Calculations on the reaction O-H* + Si(OH)(OtBu)3 → O-Si(OtBu)3* + H2O (Si(OH)(OtBu)3 = tris(tert-butoxy)(hydroxy)silane) on amorphous SiO2 with 4.1 OH per nm² (1.45 nm² cell, gas at 10 Pa) with transition-state theory on ωB97M-V//r2SCAN+rVV10 (remark: r2SCAN+rVV10 missed its lab check on sticking probabilities; one patch of a glass that a learned potential made; the slab has a lower form; with estimated vibrations) yield a log10 of the net rate per site in s⁻¹ at 150 °C, for this reaction in the absence of competing ones of -7.2, a log10 of the net rate per site in s⁻¹ at 250 °C, for this reaction in the absence of competing ones of -4.9, a log10 of the net rate per site in s⁻¹ at 350 °C, for this reaction in the absence of competing ones of -4.6 and a log10 of the net rate per site in s⁻¹ at 450 °C, for this reaction in the absence of competing ones of -4.4.